A (100)-oriented film of Y₂Pd₂In (about 8 Å thick) was studied in LDA, where its average DOS within approximately ±0.2 eV of the Fermi level equals 0.650 states/eV per atom.
Within r2SCAN, monoclinic Sc₃Au₂Ga₄ [C2/m, #12] is found to have an average DOS within approximately ±0.2 eV of the Fermi level of 0.465 states/eV per atom.
Within PBEsol, a (101̄0)-oriented surface of hexagonal ZrTi₅ [P6̄2m, #189] (17.7 Å film) is found to have an average DOS within approximately ±0.2 eV of the Fermi level of 1.327 states/eV per atom.
Within HSEsol, monoclinic W₄Mo₃ [C2/m, #12] is found to have an average DOS within approximately ±0.2 eV of the Fermi level of 0.368 states/eV per atom.
Within r2SCAN, a (001)-oriented surface of orthorhombic Sc₆Ru₅Ge [Immm, #71] (20.2 Å film) is found to have an average DOS within approximately ±0.2 eV of the Fermi level of 0.605 states/eV per atom.
The (110) surface of YScInAl [F-43m] (5.0 Å film) was studied in v2-sregTM, where its average DOS within approximately ±0.2 eV of the Fermi level equals 0.990 states/eV per atom.
A (110)-oriented surface of triclinic LaNiCu₂ [P1̄, #2] (12.1 Å film) was studied in HSEsol, where its average DOS within approximately ±0.2 eV of the Fermi level equals 0.370 states/eV per atom.
A (010)-oriented surface of orthorhombic TiRuSi [Pnma, #62] (7.9 Å film) was studied in mTASK, where its average DOS within approximately ±0.2 eV of the Fermi level equals 0.599 states/eV per atom.
Within r2SCAN, a (110)-oriented surface of monoclinic Nb₄Ru₅Ni [C2/m, #12] (8.0 Å film) is found to have an average DOS within approximately ±0.2 eV of the Fermi level of 0.788 states/eV per atom.
A (112̄0)-oriented surface of hexagonal Rh₂Sn₃ [P6₃/mmc, #194] (6.3 Å film) was studied in PBEsol, where its average DOS within approximately ±0.2 eV of the Fermi level equals 0.655 states/eV per atom.
A (010)-oriented surface of monoclinic AuAsTe [Cm, #8] (10.0 Å film) was studied in LDA, where its average DOS within approximately ±0.2 eV of the Fermi level equals 0.382 states/eV per atom.
Within MS-PBEl, a (110)-oriented surface of cubic ZrIrCoZn [F4̄3m, #216] (10.8 Å film) is found to have an average DOS within approximately ±0.2 eV of the Fermi level of 0.640 states/eV per atom.